Computed values

| Formula | Symmetry | System | Functional | Result |
|---|---|---|---|---|
| Cu (copper) | Fm-3m, #225 | Mo-Cl complex formed by replacing two Cu atoms with one Mo and one Cl, 108-site cell, d_pair = 2.44 Å, site-to-site distance 2.53 Å, 4 host neighbors in common | r2SCAN meta-GGA | relaxation volume change ΔV_rel on pairing -0.5 Å^3; largest displacement among the host lattice atoms 0.17 angstrom; partial charge on molybdenum from Bader analysis 0.60 e; d_min(Mo-Cu) 2.57 angstrom; distance of the molybdenum atom from its nominal lattice position 0.04 angstrom; partial charge on chlorine from Bader analysis -0.63 e |
| Al (aluminum) | Fm-3m, #225 | Cu_Al–S_Al pair (with S off-center), supercell of 108 sites, pair distance 3.11 Å, ideal sites 2.82 Å apart, no shared host neighbours, S with 3 neighbouring Al | r2SCAN meta-GGA | relaxation volume change ΔV_rel on pairing 1.4 Å^3; largest displacement among the host lattice atoms 0.13 angstrom; partial charge on copper from Bader analysis -1.00 e; d_min(Cu-Al) 2.59 angstrom; distance of the copper atom from its nominal lattice position 0.27 angstrom; partial charge on sulfur from Bader analysis -1.76 e |
| CuAl2 (copper dialuminide) | I4/mcm, #140 | C-H interstitial pair, theta-phase structure, 96 sites per supercell, 1.13 Å from each other, 2 bridging host atoms, aluminum coordination 4-fold at C and 2-fold at H | r2SCAN meta-GGA | relaxation volume change ΔV_rel on pairing 0.1 Å^3; largest displacement among the host lattice atoms 0.52 angstrom; partial charge on carbon from Bader analysis -2.01 e; d_min(C-Al) 1.98 angstrom; partial charge on hydrogen from Bader analysis -0.20 e; d_min(H-Al) 1.85 angstrom |